RhPtCu2Te8 in C2/m was studied in r2SCAN+D3(BJ)-ATM, where its density of states within about 0.4 eV of the Fermi level equals 0.403 states/eV per atom.
IrPt3Si8 in Pm-3m was studied in r²SCAN, where its density of states within about 0.4 eV of the Fermi level equals 0.134 states/eV per atom.
Within r²SCAN, HfZr2Ti3Al6 in C2/m is found to have a density of states within about 0.4 eV of the Fermi level of 0.747 states/eV per atom, a highest zone-centre vibration of the computed cell of 319.5 cm⁻¹ and an energy of mixing from HfTiAl2 and ZrTiAl2 in the P4/mmm structure of 0.245 meV/atom.
Ba3CaAg4Sn4 in C2 was studied in MS2, where its density of states within about 0.4 eV of the Fermi level equals 0.362 states/eV per atom.